- bixbyite In2O3 (Ia-3), Ga on In's site next to interstitial F, charge -1, on the In site with 6 O at 2.18 Å, atom: F with 4 In at 2.19 to 2.56 Å and 6 O at 2.44 to 2.62 Å, part of the defect: r2SCAN ΔSCF (remark: such values missed their lab check, which had only other elements) F 1s XPS chemical shift vs. F on the O site (q = +1) -2.06 eV, initial-state contribution to the F 1s core-level shift relative to substitutional F on the O site in charge state +1 -2.23 eV, core-hole screening contribution to the F 1s binding-energy shift with respect to substitutional F_O with charge +1 0.17 eV
- gas-phase dissociative electron attachment e⁻ + AcOMe → OAc⁻ + CH3, parent molecule: methyl acetate: CCSD(T)//ωB97X-D3(BJ) (remark: not checked against measurements) thermodynamic threshold energy at 0 K 0.48 eV
- oxygen occupying interstitial sites at the (110) twin boundary of MnP-structured NiSi, 1.47 solute atoms per nm²: r2SCAN closest O-Si approach 1.76 angstrom, O solute Bader net charge -1.77 e, GB expansion along the plane normal, referenced to the clean GB 0.08 angstrom
- gaseous TaI5, 10 Pa in 100 Pa of N2: PBE0-D3(BJ) (remark: not checked against measurements) log₁₀ of the equilibrium monomer fraction on a formula-unit basis at 100 °C 0.0, log₁₀ of the equilibrium monomer fraction on a formula-unit basis at 200 °C 0.0, log₁₀ of the equilibrium monomer fraction on a formula-unit basis at 300 °C 0.0, log₁₀ of the equilibrium monomer fraction on a formula-unit basis at 400 °C 0.0
- p(2×1)-O/Mo(110) (0.5 ML, threefold hollow), C atom (bonded to H, 2 C and Hf; one of 10 alike) of intact adsorbed HfCp2Me2, coverage 0.89 per nm²: r2SCAN on r2SCAN+rVV10 geometries (remark: at best metastable, as a reacted form is lower; the hole is probably overscreened in this small cell; a charge-transfer final state, so the main line may lie higher) final-state Bader charge of C, including the core-hole charge -1.28 e, gain in QTAIM electron population of the adsorbate due to the core hole (exaggerates the charge transfer) 0.75
- reaction Ru(MeCp)* + H* → Ru* + MeCpH* on Ru(0001), MeCpH: 1-methylcyclopentadiene: RPBE//rev-vdW-DF2 (remark: the path may rise further; only an estimate, as no saddle converged) barrier height from the separately adsorbed reactants 1.92 eV
- MeSH adsorbed on bare anatase TiO2(101), coverage 0.86 per nm², intact: r2SCAN+rVV10 (remark: not checked against measurements) binding energy to the surface (negative if bound) -0.96 eV
- gas-phase reaction Fe(CO)4(PEt3) → Fe(CO)3(PEt3) + CO: ωB97M-V//PBE0-D3(BJ) (remark: this method missed its lab check; the functionals disagree widely; a ground state's spin is unsure) reaction enthalpy for bond cleavage at 298 K 156.3 kJ mol⁻¹, Gibbs energy change on reaction at 298 K and 1 bar 95 kJ mol⁻¹, Gibbs energy change on reaction at 500 K and 1 bar 54 kJ mol⁻¹, Gibbs energy change on reaction at 700 K and 1 bar 15 kJ mol⁻¹